DFT results

At the ωB97M-V//r2SCAN+rVV10 with a CCSD(T) cluster correction level, the reaction phenol → OPh* + H* (by O-H scission, opening one of the surface's Si-O bonds) on methylated a-SiO2 (SiOCH model) with 2.8 Si-CH3 and 1.4 OH per nm² (1.45 nm² cell) (remark: not checked against measurements; one patch of a glass that a learned potential made; the slab may have a lower form) shows a reaction energy (from the separated reactants to the adsorbed products) of -0.94 eV.
At the r2SCAN meta-GGA level, chlorine incorporated in place of oxygen in a low-density amorphous InGaZnO4 network (mass density 4.75 g/cm³) (remark: a learned potential made the glass; not checked against measurements; the sites that gave a value needn't be typical) shows a standard deviation over sites of the reaction energy of filling the O vacancy (from ½Cl2, charge 0 when empty and +1 when filled, Fermi level at the conduction band minimum) of 0.38 eV and a standard deviation over sites of the reaction energy of filling the O vacancy (from ½Cl2, charge +2 when empty and +1 when filled, Fermi level at the conduction band minimum) of 0.83 eV.